Calculated properties

r2SCAN on r2SCAN+rVV10 geometries predicts that a surface O atom (bonded to Si, and to Si of the adsorbate; 0.5 Å below the adsorbate-free surface's top heavy atom; one of 2 alike) beside the adsorbed product of the step O-H* + O-Si(SiCl3)Cl2* → (O)2Si(SiCl3)Cl* + HCl (earlier: Si2Cl6 binds at O-H and loses Cl as HCl; SiCl3 = trichlorosilyl) on amorphous SiO₂ surface with OH at an areal density of 4.1 nm⁻² (coverage 0.69 per nm²) (remark: one small patch, and a learned potential made the glass; the surface is metastable, as it has a lower form; the product may have lower forms) has a ground-state Bader charge of O of -1.61 e, a Bader charge on core-ionised O, counting the hole's positive charge of -0.91 e and a spread of initial-state O 1s binding-energy shifts over like sites (maximum minus minimum) of 0.10 eV.